Simulation summary

Task: estimate the DFT (LDA) result for Pb5C4Ge (space group R3m) (at 6 GPa).
Answer: change in volume -6.147 %

Q: What does DFT-PBE give for tetragonal Ba2O6RuTi (space group P4/mmm) (at 2 GPa)?
A: The change in volume is -1.187 %.

Task: estimate the DFT-PBEsol result for aphthitalite (K1.5Na0.5SO4) (at 5 GPa).
Answer: change in volume -10.14 %

Q: What does DFT-PBE give for rhombohedral La2S6W (space group R-3) (at 3 GPa)?
A: The change in volume is -4.949 %.

Task: estimate the r2SCAN+D3(BJ) result for trigonal ordered ZrSnS3.5Se0.5 (space group P3m1) (at 0.5 GPa).
Answer: change in volume -1.658 %

Q: What does DFT-r2SCAN give for hexagonal Al3C6Zr4 (space group P6_3/mmc) (at 2.5 GPa)?
A: The change in volume is -1.161 %.

Q: What does DFT-PBEsol give for tetragonal LaLiMo2O8 (space group I-4) (at 2 GPa)?
A: The change in volume is -2.725 %.

Q: What does PBE+D3(BJ) give for TaSe2 (space group P63/mmc) (at 1 GPa)?
A: The change in volume is -2.171 %.

Q: What does PBE+D3(BJ) give for MoPBr (space group P-6m2) (at 6 GPa)?
A: The change in volume is -6.585 %.

Q: What does DFT-PBEsol give for trigonal Hf2MoN4Zr (space group P3m1) (at 5 GPa)?
A: The change in volume is -1.784 %.

Task: estimate the DFT-PBEsol result for tetragonal NbO5W (space group I4mm) (at 6 GPa).
Answer: change in volume -4.159 %

Q: What does DFT-PBE give for chalcopyrite CuGaSe2 (space group I-42d) (at 2 GPa)?
A: The change in volume is -3.077 %.

Q: What does DFT-PBEsol give for HfNb3N4 (space group R-3m) (at 4 GPa)?
A: The change in volume is -1.209 %.

Q: What does DFT-PBE give for trigonal ordered Sn0.25Ge0.5Si0.25O2 (space group P3) (at 10 GPa)?
A: The change in volume is -16.35 %.

Task: estimate the DFT-PBEsol result for tetragonal ordered Hf0.5Zr0.5Se2 (space group I-4m2) (at 3 GPa).
Answer: change in volume -6.775 %

Q: What does DFT-PBEsol give for tetragonal HfO4Sn (space group P-4m2) (at 5 GPa)?
A: The change in volume is -2.628 %.